DFT results

At the ωB97X-D3(BJ) level, gaseous SF5Cl⁺ (doublet, cation of: chloropentafluorosulfur) shows a ZPE of 0.517 eV, a lowest normal-mode frequency (harmonic) of 113 cm^-1 and an ω<sub>max</sub> (harmonic) of 1033 cm^-1.

According to ωB97X-D3(BJ), gaseous Cu(CO)2⁻ (triplet, anion of: dicarbonylcopper) has a ZPE of 0.382 eV, a lowest normal-mode frequency (harmonic) of 73 cm^-1 and an ω<sub>max</sub> (harmonic) of 1909 cm^-1.

According to ωB97X-D3(BJ), gaseous Cu(nacnac)(NH3)⁺ (doublet, cation of: ammine(N,N'-dimethyl-2,4-pentanediiminato)copper) has a ZPE of 6.304 eV.

According to ωB97X-D3(BJ), gaseous RuO(OH)⁻ (singlet, anion of: hydroxooxoruthenium) (remark: a ground state's spin is unsure) has a ZPE of 0.391 eV.

According to ωB97X-D3(BJ), gaseous Ni(OH)⁺ (triplet, cation of: hydroxonickel) has a ZPE of 0.319 eV.

At the ωB97X-D3(BJ) level, gaseous SnF4(thf)⁻ (doublet, in loosely held pieces, anion of: tetrafluoro(tetrahydrofuran)tin) shows a ZPE of 3.417 eV.

At the ωB97X-D3(BJ) level, gaseous ScOF⁻ (doublet, anion of: fluorooxoscandium) shows a ZPE of 0.103 eV.

According to ωB97X-D3(BJ), gaseous BCl2(OSiH3)⁻ (doublet, anion of: dichloro(siloxy)borane) (remark: the ion is at best metastable) has a ZPE of 0.954 eV, a lowest normal-mode frequency (harmonic) of 41 cm^-1 and an ω<sub>max</sub> (harmonic) of 2216 cm^-1.